According to r2SCAN+rVV10, orthorhombic Y2Cu2Ag (space group Cmmm) has a density of 6.83 g/cm³, an energy above competing phases of 9 meV/atom, a cohesive energy of 4.28 eV/atom and a states at Fermi level of 0.66 per eV per atom.
According to a fit to the RPA's screening (on r2SCAN's bands), triclinic K2Y2B2P4O16(OH)2 (space group P-1) has an inverse range of the screening of 1.40 Å⁻¹.
At the the study of doping limits (r2SCAN, against HSE06's band edges) level, Ca4TiN4 (space group P-1) shows a n-type doping limit below the conduction-band bottom of -0.75 eV, a p-type doping limit above the valence-band top of 0.48 eV and a lower doping limit of -0.75 eV.
At the r2SCAN meta-GGA level, monoclinic Mn10Pb3Si3 (space group Cm) shows a formation energy of 0.08 eV per atom.
According to r2SCAN+U, a neutral Ni vacancy (V_Ni) in triclinic NiAsO3 (space group P1) (under nickel-rich conditions) has a formation energy of 4.69 eV.
Experimentally, TlF3 (Pnma) has a density of 8.65 g/cm³ (orthorhombic). According to r2SCAN+rVV10, orthorhombic TlF3 (thallic fluoride) (space group Pnma) has a density of 8.89 g/cm³ and a cohesive energy of 3.32 eV/atom.
At the r2SCAN meta-GGA level, a (001)-oriented surface of monoclinic YRh16Pt7 (space group Cm) shows a surface energy of 2.11 J/m².
According to r2SCAN meta-GGA, orthorhombic PbTi2SnO6 (space group Amm2) has a formation energy of -2.51 eV per atom.